PdNiGeSi, (100) film, about 8 Å thick (on the ordered crystal's own axes), with Zr for the outermost Ge | r²SCAN | average DOS within approximately ±0.2 eV of the Fermi level: 0.265 states/eV per atom
alpha-lead(II) fluoride [Pnma, No. 62], In<sub>Pb</sub> defect, x_In = 12.5% | r²SCAN | M<sub>tot</sub> per cell: 1 Bohr magnetons | maximum site-projected spin moment: 0.471 Bohr magnetons
3R-WS2 [R3m], sheet, 2 layers | HSE06@PBE (remark: doubtful) | E<sub>vac</sub> − E<sub>CBM</sub>: 3.58 eV
YScF<sub>6</sub> [Fm-3m, No. 225] | GGA-PBEsol | bulk modulus B<sub>0</sub>: 87 GPa
Li<sub>2</sub>AgGe [Fm-3m, No. 225], (110)-oriented surface, 6.6 Å thick film | r²SCAN | average DOS within approximately ±0.2 eV of the Fermi level: 0.380 states/eV per atom
rutile chromium dioxide [P4<sub>2</sub>/mnm, No. 136], (001)-oriented surface, 7.2 Å thick film | GGA-PBEsol | mean nearest-neighbor separation: 1.775 Å | slab thickness d between the centres of the outermost atoms: 6.244 Å | minimum atomic pair distance r<sub>min</sub>: 1.697 Å
CuAu-I ordered In<sub>0.5</sub>Ga<sub>0.5</sub>As [P-4m2, No. 115], neutral In<sub>Ga</sub> defect, 32-atom host supercell, chemical potentials taken from the elemental phases | r²SCAN | formation enthalpy: 0.08 eV
hafnium germanate [Cmmm, No. 65] | HSE06@PBE | calculated E<sub>g</sub>^dir: 3.185 eV
CsScMoWO<sub>8</sub> [P3m1, No. 156] | RPBE | formation energy: -2.48 eV/atom
Sc<sub>2</sub>AlN<sub>3</sub> [P2<sub>1</sub>/m, No. 11], neutral O<sub>i</sub> defect, supercell of 24 atoms | r²SCAN | largest host-atom relaxation distance: 2.548 Å
ordered Zr<sub>0.5</sub>Ti<sub>0.5</sub>Si<sub>2</sub> [F222, No. 22], (110)-oriented surface, 8.5 Å thick film | GGA-PBEsol | surface energy: 2.26 J/m2
titanium monosilicide, (010)-oriented slab, thickness: approx. 8 Å | LDA | work function Φ: 3.86 eV
lead(II) bromide [P6<sub>3</sub>mc, No. 186], 2D form, layer count 4 | HSE06@PBE (remark: doubtful) | ionization potential: 7.41 eV
Ga<sub>4</sub>Al<sub>2</sub>N<sub>3</sub>P<sub>3</sub> [P3m1, No. 156], neutral V<sub>P</sub> defect (site 3 of 3), 36-atom host supercell, chemical potentials taken from the elemental phases | PBE+D3 (remark: doubtful: it includes the strain energy of another functional's geometry) | formation enthalpy: 1.85 eV
Cd<sub>3</sub>S<sub>2</sub>Se [P3m1, No. 156], As<sub>Se</sub> defect (site 1 of 2), sublattice concentration 1/6 | PET-MAD-S 1.6 (machine-learned potential) | ΔE<sub>sub</sub>: 2.00 eV
NbMoSSe3 [P3m1], As substituting for S, 1 in 4 | r²SCAN+D3(BJ) | average DOS within approximately ±0.4 eV of the Fermi level: 0.341 states/eV per atom